Calculated properties

Calculations on the Ir(211) surface step CH₃OH(a) → CH₂OH(a) + H(a) (1.6 MeCp/nm² preadsorbed) (in-plane cell area 1.82 nm²) with rev-vdW-DF2 (remark: this method missed its lab check on clean surfaces' barriers; any barrier to entering the layer is left out) yield an energy of the transition state relative to the gas-phase reactant of -0.19 eV.
Calculations on a substitutional Be atom next to a substitutional Mg atom in carbon (C) [Fd3̄m] (charge +1, spin 1/2, about Cs symmetry, nucleus: Mg with 1 Be at 1.91 Å and 8 C at 2.02 to 2.58 Å, part of the defect, 2.02 Å from the atom with the most spin) with DD-PBE0 on HSE06 geometries yield a quadrupole coupling eQVzz/h of ²⁵Mg of -17.1 MHz and a net spin on the atom (in its Voronoi cell) of 0.053 electrons.
With LAK on r2SCAN geometries, we obtain for a Ga atom (bonded to 4 O; 3.86 Å from the defect) at an O vacancy (charge +2; the missing O was bonded to 3 Ga; nearest metals Ga at 2.2 Å, Ga at 2.3 Å, Ga at 2.3 Å, Ga at 3.4 Å and In at 3.4 Å) in amorphous oxide of In and Ga in the atomic ratio 1:5 (remark: such values missed their lab check; a learned potential made the glass) a quadrupole coupling C_Q of ⁷¹Ga of -14.4 MHz.
With r2SCAN-D4/SMD//B3LYP-D4 with no outer waters, we obtain for the aqueous conversion of [Ba(H2PO4)(H2O)8]⁺ (capped square antiprismatic, singlet, ligand bound by 1 phosphoryl O, protonated at phosphoryl O ×2) to [Ba(H2PO4)(H2O)6]⁺ (square antiprismatic, singlet, ligand bound by 1 phosphoryl O and 1 phosphoryl OH, protonated at coordinated phosphoryl O and phosphoryl O) (balanced by liquid water; ligand, in any protonation state: phosphate) (remark: not checked against measurements) a standard Gibbs energy change at 25 °C of -11.6 kJ/mol.